Calculated properties

Formula; Case; Functional; Remark; Result
gaseous Ru(allyl)I(CO); name: (allyl)(carbonyl)iodoruthenium; ωB97M-V//ωB97X-D3(BJ); -; "proportion of Ru 4d character in the vertically ionised molecular orbital 74 %; proportion of I 5p character in the vertically ionised molecular orbital 12 %; proportion of C 2p character in the vertically ionised molecular orbital 6 %; proportion of Ru 5s character in the vertically ionised molecular orbital 5 %; root-mean-square radius of the orbital emptied on vertical ionisation 1.5 Å"
gaseous RuH2F; name: fluorodihydridoruthenium; ωB97M-V//ωB97X-D3(BJ); a species has a lower, rearranged form; "proportion of Ru 4d character in the vertically ionised molecular orbital 89 %; proportion of F 2p character in the vertically ionised molecular orbital 9 %; root-mean-square radius of the orbital emptied on vertical ionisation 1.1 Å"
gaseous Ru(NMe2); name: (dimethylamido)ruthenium; ωB97M-V//ωB97X-D3(BJ); not a one-electron transition, so may not be a spectrum's first strong band; "proportion of Ru 4d character in the vertically ionised molecular orbital 97 %; root-mean-square radius of the orbital emptied on vertical ionisation 1.1 Å"
gaseous RuCp(CO); name: carbonyl(cyclopentadienyl)ruthenium; ωB97M-V//ωB97X-D3(BJ); -; "proportion of Ru 4d character in the vertically ionised molecular orbital 52 %; proportion of C 2p character in the vertically ionised molecular orbital 41 %; proportion of O 2p character in the vertically ionised molecular orbital 4 %; root-mean-square radius of the orbital emptied on vertical ionisation 1.8 Å"
gaseous Ru(cod)(CO); name: carbonyl(1,5-cyclooctadiene)ruthenium; ωB97M-V//ωB97X-D3(BJ); -; "proportion of Ru 4d character in the vertically ionised molecular orbital 84 %; proportion of C 2p character in the vertically ionised molecular orbital 9 %; root-mean-square radius of the orbital emptied on vertical ionisation 1.3 Å"
gaseous RuH2(PF3)4; name: dihydridotetrakis(trifluorophosphine)ruthenium; ωB97M-V//ωB97X-D3(BJ); -; "proportion of Ru 4d character in the vertically ionised molecular orbital 71 %; proportion of P 3p character in the vertically ionised molecular orbital 12 %; proportion of F 2p character in the vertically ionised molecular orbital 8 %; proportion of P 3s character in the vertically ionised molecular orbital 5 %; root-mean-square radius of the orbital emptied on vertical ionisation 1.6 Å"
gaseous Ru(CO)4(NCMe); name: (acetonitrile)tetracarbonylruthenium; ωB97M-V//ωB97X-D3(BJ); -; "proportion of Ru 4d character in the vertically ionised molecular orbital 51 %; proportion of C 2p character in the vertically ionised molecular orbital 21 %; proportion of O 2p character in the vertically ionised molecular orbital 14 %; proportion of C 2s character in the vertically ionised molecular orbital 10 %; proportion of the orbital losing an electron on vertical ionization that is not described by the free atoms' occupied shells 4 %; root-mean-square radius of the orbital emptied on vertical ionisation 1.8 Å"
gaseous RuOF4; name: tetrafluorooxoruthenium; ωB97M-V//ωB97X-D3(BJ); -; "proportion of Ru 4d character in the vertically ionised molecular orbital 58 %; proportion of F 2p character in the vertically ionised molecular orbital 40 %; root-mean-square radius of the orbital emptied on vertical ionisation 1.3 Å"
gaseous Ru(CO)4(PMe3); name: tetracarbonyl(trimethylphosphine)ruthenium; ωB97M-V//ωB97X-D3(BJ); -; "proportion of Ru 4d character in the vertically ionised molecular orbital 48 %; proportion of C 2p character in the vertically ionised molecular orbital 21 %; proportion of O 2p character in the vertically ionised molecular orbital 16 %; proportion of C 2s character in the vertically ionised molecular orbital 10 %; proportion of the orbital losing an electron on vertical ionization that is not described by the free atoms' occupied shells 5 %; root-mean-square radius of the orbital emptied on vertical ionisation 1.8 Å"
gaseous Ru(allyl)Br(CO); name: (allyl)bromo(carbonyl)ruthenium; ωB97M-V//ωB97X-D3(BJ); -; "proportion of Ru 4d character in the vertically ionised molecular orbital 76 %; proportion of Br 4p character in the vertically ionised molecular orbital 8 %; proportion of C 2p character in the vertically ionised molecular orbital 7 %; proportion of Ru 5s character in the vertically ionised molecular orbital 6 %; root-mean-square radius of the orbital emptied on vertical ionisation 1.4 Å"
gaseous RuOCl2; name: dichlorooxoruthenium; ωB97M-V//ωB97X-D3(BJ); a ground state's spin is unsure; "proportion of Ru 4d character in the vertically ionised molecular orbital 59 %; proportion of Cl 3p character in the vertically ionised molecular orbital 40 %; root-mean-square radius of the orbital emptied on vertical ionisation 1.6 Å"
gaseous Ru(O2CH); name: (formato)ruthenium; ωB97M-V//ωB97X-D3(BJ); -; "proportion of Ru 4d character in the vertically ionised molecular orbital 97 %; root-mean-square radius of the orbital emptied on vertical ionisation 1.1 Å"
gaseous Ru(CO)3; name: tricarbonylruthenium; ωB97M-V//ωB97X-D3(BJ); -; "proportion of Ru 4d character in the vertically ionised molecular orbital 78 %; proportion of Ru 5s character in the vertically ionised molecular orbital 10 %; proportion of C 2p character in the vertically ionised molecular orbital 5 %; root-mean-square radius of the orbital emptied on vertical ionisation 1.3 Å"
gaseous RuO2(OH); name: hydroxodioxoruthenium; ωB97M-V//ωB97X-D3(BJ); -; "proportion of Ru 4d character in the vertically ionised molecular orbital 64 %; proportion of O 2p character in the vertically ionised molecular orbital 24 %; proportion of Ru 5s character in the vertically ionised molecular orbital 9 %; root-mean-square radius of the orbital emptied on vertical ionisation 1.3 Å"
gaseous Ru(EtCp)(CO); name: carbonyl(ethylcyclopentadienyl)ruthenium; ωB97M-V//ωB97X-D3(BJ); -; "proportion of Ru 4d character in the vertically ionised molecular orbital 52 %; proportion of C 2p character in the vertically ionised molecular orbital 41 %; proportion of O 2p character in the vertically ionised molecular orbital 4 %; root-mean-square radius of the orbital emptied on vertical ionisation 1.8 Å"
gaseous RuClBr3; name: tribromochlororuthenium; ωB97M-V//ωB97X-D3(BJ); -; "proportion of Ru 4d character in the vertically ionised molecular orbital 54 %; proportion of Br 4p character in the vertically ionised molecular orbital 36 %; proportion of Cl 3p character in the vertically ionised molecular orbital 9 %; root-mean-square radius of the orbital emptied on vertical ionisation 1.9 Å"
gaseous RuF2(CO)4; name: tetracarbonyldifluororuthenium; ωB97M-V//ωB97X-D3(BJ); -; "proportion of Ru 4d character in the vertically ionised molecular orbital 52 %; proportion of F 2p character in the vertically ionised molecular orbital 34 %; proportion of O 2p character in the vertically ionised molecular orbital 7 %; root-mean-square radius of the orbital emptied on vertical ionisation 1.7 Å"